Calculated properties

O-deficient site (V_O) with added F close to the a-HfO2/a-In2O3 interface, depth in a-HfO2 = 0.0 Å, relative to interface 1
functional: HSE06
remark: one site in one model; a lower structure may be missing; not checked against measurements
binding energy of F relative to interstitial F at 5.1 Å into the amorphous HfO2, positive for bound, EF at the a-In2O3 VBM: 2.44 eV
Eb(F) referenced to F interstitial 5.1 Å inside a-HfO2, bound > 0, EF = midgap of a-In2O3: 2.44 eV
F binding energy relative to interstitial F 5.1 Å into a-HfO2, positive if bound, EF at the CBM of a-In2O3: 2.44 eV